Calculated properties

BiIn6Mg (space group C2/m, No. 12) / DFT (r2SCAN) / E above hull 96 meV atom⁻¹
VRhAl2 (space group P4/mmm) / DFT (r2SCAN) / E above hull 70 meV atom⁻¹
FeIrMn2 (space group I4/mmm, No. 139) / DFT (r2SCAN) / E above hull 82 meV atom⁻¹
VZn (space group Cmme) / DFT (r2SCAN) / E above hull 42 meV atom⁻¹
Dy2Tl (space group Pmmn) / DFT (r2SCAN) / E above hull 19 meV atom⁻¹
I4NpRb (space group P-1, No. 2) / r2SCAN+rVV10 / E above hull 87 meV atom⁻¹
CsNpPdTe3 (space group P21/m, No. 11) / r2SCAN+rVV10 / E above hull 80 meV atom⁻¹
Ca3Ge2 (space group P4/mbm, No. 127) / DFT (r2SCAN) / E above hull 78 meV atom⁻¹ / atomization energy per atom 3.46 eV/atom / total density of states (TDOS) at EF 0.40 per eV per atom / bare Sommerfeld coefficient 4.75 mJ/(mol K²) / ρ_calc 3.29 g cm⁻³
NiPd2 (space group Immm) / DFT (r2SCAN) / E above hull 34 meV atom⁻¹ / atomization energy per atom 4.27 eV/atom / total density of states (TDOS) at EF 0.79 per eV per atom / bare Sommerfeld coefficient 5.61 mJ/(mol K²)
In3Ga (space group P4/mmm) / DFT (r2SCAN) / E above hull 72 meV atom⁻¹
Ni6TiZr5 (space group C2/m, No. 12) / DFT (r2SCAN) / E above hull 43 meV atom⁻¹ / atomization energy per atom 5.49 eV/atom / total density of states (TDOS) at EF 0.74 per eV per atom / bare Sommerfeld coefficient 21.0 mJ/(mol K²) / ρ_calc 7.39 g cm⁻³
Ag2CeIn Heusler compound / DFT (r2SCAN) / E above hull 8 meV atom⁻¹